We ran r2SCAN meta-GGA on an O atom (bonded to 1 In, 1 Ga and 1 Zn; 3.68 Å from the defect) at interstitial H (charge -1; as H on metal; nearest metals In at 1.8 Å, Zn at 2.7 Å, Zn at 2.7 Å, Ga at 2.9 Å and Ga at 3.3 Å) in low-density a-InGaZnO₄ (ρ = 5.24 g/cm³) (remark: not checked against measurements; a learned potential made the glass; usually not the lowest form at this charge; without the cell's charged background, about 0.2 eV higher per unit of positive charge; with the core hole its sign may differ) and found that its initial-state O 1s binding energy relative to the average for oxygen in the defect-free film is 0.26 eV and its initial-state contribution to the O 1s binding energy shift, referenced to the same atom with no defect present is 0.00 eV.